Computed values

r2SCAN meta-GGA predicts that a (12-32) slab of rhombohedral Sr4HfO6 in R-3c has a surface energy of 1.04 J/m².
r2SCAN meta-GGA gives a (31-2) slab of monoclinic Sr2PdTl3 in Cm a surface energy of 0.62 J/m².
r2SCAN meta-GGA predicts that a (107) slab of orthorhombic La3Pd4P4 in Immm has a surface energy of 1.01 J/m².
r2SCAN meta-GGA gives a (001) slab of orthorhombic TcNi2 in Immm (non-spin-polarized) a surface energy of 2.60 J/m².
r2SCAN meta-GGA gives a (110) slab of tetragonal Cu4AgZn5 in P4/mmm a surface energy of 1.28 J/m².
r2SCAN meta-GGA predicts that a (111) slab of cubic TbTh3 in Pm-3m has a surface energy of 1.03 J/m².
r2SCAN+rVV10 predicts that the (2-10) surface of Hg7In32TcSe24 in P1 (remark: perhaps lowered by a distortion) has a surface energy of 0.45 J/m².
r2SCAN meta-GGA predicts that the (213) surface of ZnSnSb2 in I-42d (remark: may be polar) has a surface energy of 0.59 J/m².
r2SCAN meta-GGA gives a (110) slab of orthorhombic Pt2MnSi in Cmcm a surface energy of 1.52 J/m².
DFT (PBEsol) predicts that a (211) slab of L12 NbZn3 has a surface energy of 2.25 J/m².
r2SCAN meta-GGA gives a (021) slab of orthorhombic Zr2Zn2In in Cmmm a surface energy of 1.74 J/m².
r2SCAN meta-GGA gives a (111) slab of monoclinic Fe5Sn in C2/m a surface energy of 2.05 J/m².
r2SCAN meta-GGA gives a (100) slab of triclinic RuZn16Sn15As24N8 in P1 a surface energy of 0.73 J/m².
r2SCAN+rVV10 gives the (100) surface of Hg3InI4 in Cmcm a surface energy of 0.16 J/m².
r2SCAN+rVV10 gives a (101) slab of orthorhombic NbSi in Cmcm a surface energy of 1.70 J/m².
r2SCAN+rVV10 gives a (1-11) slab of triclinic KTe2F9 in P-1 a surface energy of 0.29 J/m².
r2SCAN meta-GGA gives a (001) slab of monoclinic Ca2Al3Ge in Cm a surface energy of 0.75 J/m².
r2SCAN meta-GGA gives a (001) slab of tetragonal LiPd2Ag in I4/mmm a surface energy of 1.38 J/m².
r2SCAN meta-GGA gives a (320) slab of orthorhombic ZnBeO2 in Pna21 a surface energy of 1.28 J/m².
r2SCAN+rVV10 gives a (12-32) slab of rhombohedral B6P in R-3m (remark: may be polar) a surface energy of 3.32 J/m².
r2SCAN meta-GGA gives a (110) slab of A15 Zr3Au a surface energy of 1.98 J/m².
r2SCAN meta-GGA predicts that a (20-25) slab of beta1-Mg3In has a surface energy of 0.62 J/m².
r2SCAN meta-GGA gives a (211) slab of cubic DyTl in Pm-3m a surface energy of 0.95 J/m².
r2SCAN+rVV10 gives the (20-21) surface of Li2BaAu3 in P6/mmm a surface energy of 0.72 J/m².
r2SCAN meta-GGA gives a (111) slab of orthorhombic Mn3Al2B2 in Cmmm a surface energy of 1.83 J/m².
r2SCAN meta-GGA predicts that a (01-11) slab of trigonal ThAl4C4 in P-3m1 has a surface energy of 1.48 J/m².
r2SCAN meta-GGA predicts that a (20-21) slab of hexagonal MnNiAs in P-62m has a surface energy of 1.10 J/m².
r2SCAN meta-GGA predicts that a (001) slab of tetragonal Li2SrPbO4 in I-42m (remark: may be polar) has a surface energy of 1.59 J/m².
r2SCAN meta-GGA predicts that a (10-11) slab of κ-Hf9W4Co (non-spin-polarized) has a surface energy of 2.39 J/m².
r2SCAN meta-GGA predicts that the (001) surface of NaNbO3 in Pna21 has a surface energy of 0.85 J/m².
r2SCAN meta-GGA gives a (102) slab of monoclinic InSbSe in Pm (remark: may be polar) a surface energy of 0.23 J/m².
r2SCAN meta-GGA predicts that a (100) slab of orthorhombic BaTeS3 in Pnma has a surface energy of 0.26 J/m².